Simulation summary

## ordered MgSe0.5S0.5 (P-4m2)
DFT-r2SCAN results
r2SCAN electronic dielectric constant: 4.01

## thorium oxycarbonate (P-62c)
r²SCAN+rVV10 results
calculated electronic band gap: 4.91 eV

## ordered Sr8AuZr1.5Ti5.5O24 (P1)
r²SCANh results
calculated electronic band gap: 1.50 eV

## La4GaN5 (Cmc21), (100) surface
HSE06, as a correction to r²SCAN+rVV10 results
remark: about 0.7 eV more on a face of like energy
HSE06 ionisation potential (IP) for the lowest-energy facet: 2.98 eV
E_vac − EC (HSE06): 0.98 eV

## Zr5Pt2In4 (Pnnm), (100) surface
DFT-r2SCAN results
work function Φ: 3.80 eV

## ZnAl2S4 (Fd-3m)
DFT-r2SCAN results
volumetric mass density: 3.26 g/cm^3
energy relative to the most stable decomposition products: -24 meV/atom
experimental value: density = 3.3 g/cm³ (spinel)

## Na3LaH2O2 (Pmma)
DFT-r2SCAN results
calculated Eg (direct): 3.90 eV
calculated band gap including spin-orbit coupling: 3.61 eV

## WMo2Al (Fm-3m)
DFT-r2SCAN results
magnetization M: 0.00 μ_B/atom

## LiZnSnSbO6 (R3)
DFT-r2SCAN results
r2SCAN electronic dielectric constant: 3.86

## Zn5BeGa2Al10O24 (C2)
DFT-HSE06 results
calculated electronic band gap: 5.84 eV

## PbSn3O8 (P2/m), (201) surface
r²SCAN+rVV10 results
surface energy γ: 1.40 J m-2

## Ca9La2O12 (P-3m1)
DFT-HSE06 results
E_form: -3.00 eV per atom

## Ir5Si4 (R-3m)
DFT-r2SCAN results
volumetric mass density: 14.33 g/cm^3
energy relative to the most stable decomposition products: 211 meV/atom
cohesive energy: 6.52 eV per atom
electronic DOS g(EF): 0.81 per eV per atom

## Ag3InF6 (R3)
r²SCAN+rVV10 results
shear modulus G: 10 GPa
elastic modulus (E): 28 GPa

## MgTcSi62 (R3m)
DFT-r2SCAN results
volumetric mass density: 2.42 g/cm^3
energy relative to the most stable decomposition products: 86 meV/atom
cohesive energy: 4.59 eV per atom

## CaAlC (R-3m)
r²SCAN+rVV10 results
V/N: 16.7 Å3/atom

## LiBa2CaLaSi2N6 (Cc)
r²SCANh results
magnetization M: 0.00 μ_B/atom

## NaCdAs7O18 (10-11) (R3m)
r²SCAN+rVV10 results
surface energy γ: 0.97 J m-2

## Ti2Pd9Sb (P4/mmm)
DFT-r2SCAN results
E_form: -0.56 eV per atom

## Sr5Ta4O15 (P-3m1)
DFT-r2SCAN results
volumetric mass density: 7.27 g/cm^3
energy relative to the most stable decomposition products: 14 meV/atom
cohesive energy: 6.79 eV per atom

## Be2Al3As3Te2 (Imm2)
DFT-PBEsol results
magnetization M: 0.00 μ_B/atom

## Li4HgGe2O7 (Cc), interstitial H (H_i)
the study of a defect in DD-RSH-CAM (with r²SCAN's lattice and size correction) results
DD-RSH-CAM donor level of Hi below the conduction band minimum: 0.78 eV
acceptor charge transition level (CTL) of the defect above EV in DD-RSH-CAM: 4.93 eV
deepest defect level from the nearest band edge (DD-RSH-CAM): 0.78 eV
ΔE_form(H_i, q = +1, EF = E_VBM) from DD-RSH-CAM with a H2(g) reservoir: -3.60 eV

## boron arsenide (R-3m), interstitial H (H_i)
r²SCAN+rVV10, against HSE06's band edges results
formation energy of H_i⁺ at the VBM: 1.77 eV

## Mn6AlSi (P4/mmm)
DFT-r2SCAN results
magnetization M: 0.38 μ_B/atom